When rhombohedral In3Se4 [R-3m] is calculated with r2SCAN+rVV10, the energy of formation is -0.66 eV per atom.

When monoclinic RhAgF4 [C2/c] is calculated with r²SCAN, the gap slope with pressure is -46.1 meV/GPa, the theoretical gap slope with log volume is 1.54 eV, the theoretical least direct gap slope with log volume is 1.33 eV and the hydrostatic bulk modulus is 33.5 GPa.